[LDA] tetragonal Bi3S3Se2 (I4/mmm) (remark: doubtful: this method may have relaxed the cell to another structure than the given one): formation energy = -0.30 eV/atom
[RS-DDH] monoclinic Ba5N2SeS (Cm): computed energy gap = 1.58 eV
[optPBE-vdW] InAl3P2SbAs (Cm), +2% biaxial strain in the (100) plane: electron effective mass = 0.13 m_e
[r2SCAN] Al4N3P (R3m): cell volume per atom = 12.4 Å^3/atom
[PBEsol] orthorhombic Sn2AgSe3 (Immm) (remark: without LO-TO splitting): highest Γ-point phonon frequency = 141 cm⁻¹
[rVV10] octafluoronaphthalene (C10F8), +2.4% uniaxial strain along [010] (remark: doubtful): electron effective mass = 8.14 m_e
[HSE06] orthorhombic Cu3Pt4Mn (Pmmm): formation energy = -0.38 eV/atom
[r2SCAN] calcium metagermanate wollastonite (P-1), +2.4% biaxial strain in the (001) plane: energy relative to the unstrained structure = 8.106 meV atom⁻¹, average in-plane stress (tensile positive) = 3.870 GPa
[HSE06] monoclinic ZnPb5S2Te4 (Cm): computed Eg^dir = 1.544 eV
[PET-OMat-S (machine-learned potential)] tetragonal PtCoFe2 (I4/mmm): c44 = 94.45 GPa, ν (Hill average) = 0.312, polycrystalline longitudinal elastic wave velocity vl = 4.154 km s⁻¹, vt (polycrystal) = 2.172 km s⁻¹, Debye temperature from elastic wave velocities = 310.3 K
[LDA] orthorhombic molybdenum diphosphide (Cmc21), at 9 GPa: cell volume per atom = 13.7 Å^3/atom
[MACE-MPA-0 (machine-learned potential)] cubic AlCo4W (F-43m): B0 = 215 GPa
[MACE-MPA-0 (machine-learned potential)] monoclinic Au7Mn5 (C2/m): B0 = 111 GPa
[PBEsol] Co3Pt3Cu (Cm), +6.75% shear strain between [001] and [010]: net spin moment = 0.91 Bohr magnetons per atom
[MS-PBEl] orthorhombic Mn2WB4 (Immm), +1.5% biaxial strain in the (010) plane: DOS within ~0.2 eV of EF = 0.295 states/eV per atom, degree of spin polarisation around EF = -28.83 %, maximum site-projected spin moment = 1.996 Bohr magnetons
[GW (G₀W₀@HSE06)] hexagonal ZnCdMgSe3 (P63mc), at 1.5 GPa: computed energy gap = 2.69 eV
[PBEsol] tetragonal InY4S3 (I4/mmm): c33 = 211.6 GPa, c44 = 30.71 GPa, ν (Hill average) = 0.257, polycrystalline longitudinal elastic wave velocity vl = 5.288 km s⁻¹, vt (polycrystal) = 3.024 km s⁻¹, Debye temperature from elastic wave velocities = 354.4 K
[r2SCAN] Ni5In3 (Cmmm), -0.8% biaxial strain in the (010) plane: cell volume per atom = 13.8 Å^3/atom
[MACE-MPA-0 (machine-learned potential)] tetragonal Ni9MoSb2 (P4/mmm): c44 = 73.01 GPa, ν (Hill average) = 0.324, polycrystalline longitudinal elastic wave velocity vl = 5.225 km s⁻¹, vt (polycrystal) = 2.664 km s⁻¹, Debye temperature from elastic wave velocities = 381.4 K
[HSE06] tetragonal InAg2AsTe4 (I-4): formation energy = -0.16 eV/atom
[r2SCAN] WS2, sheet (remark: without LO-TO splitting): highest Γ-point phonon frequency = 437 cm⁻¹
[LDA] tetragonal Fe5ZrHf4 (P4/mmm) (remark: without LO-TO splitting): highest Γ-point phonon frequency = 260 cm⁻¹
[MACE-MPA-0 (machine-learned potential)] Ni2In-type MnFeGe (P63/mmc), +3% uniaxial strain along [1-100]: cell volume per atom = 12.6 Å^3/atom
[vdW-DF-C09] B1 rubidium fluoride, +2% uniaxial strain along [001], other dimensions held (remark: doubtful): hole conductivity effective mass (directional harmonic mean) = 2.683 m_e
[HISS] rhombohedral Ni2Co2RuSi10 (R3m), -3.6% biaxial strain in the (0001) plane, other dimensions held: DOS within ~0.4 eV of EF = 0.176 states/eV per atom
[r2SCAN+rVV10] tetragonal BaSb4O6 (P4/mmm): DOS within ~0.4 eV of EF = 0.125 states/eV per atom
[rVV10] monoclinic C2N4O4S3 (C2/c), at 4.5 GPa (remark: doubtful): electron effective mass = 2.26 m_e
[PBEsol] monoclinic MoHf5C6 (C2/m): formation energy = -0.85 eV/atom
[PBEsol] tetragonal AgZrSi2 (P4/nmm): c33 = 185.0 GPa, c44 = 86.51 GPa, ν (Hill average) = 0.252, polycrystalline longitudinal elastic wave velocity vl = 6.091 km s⁻¹, vt (polycrystal) = 3.510 km s⁻¹, Debye temperature from elastic wave velocities = 455.4 K
[PBEsol] Cu2InGaS4 (I-42m), at 4.5 GPa: cell volume per atom = 18.5 Å^3/atom
[PBEsol] V8Mo (I4/mmm): cell volume per atom = 13.2 Å^3/atom
[r2SCAN+rVV10+SOC] ZrC12 (Fm-3m): DOS within ~0.4 eV of EF = 0.438 states/eV per atom